{"formula": "[Fe(NO₃)(H₂O)₅]⁺(aq)", "case": "octahedral, quintet, ligand bound by 1 O; ligand, in any protonation state: nitrate", "xc": "B3LYP-D4/C-PCM with 12 explicit outer waters", "average distance from iron to the oxygen donor atoms of the ligand [Å]": 2.203, "average Fe–OH₂ bond length [Å]": 2.156, "number of hydrogen bonds donated to outer-sphere water molecules": 9, "total number of HBs accepted from the outer solvating waters": 5}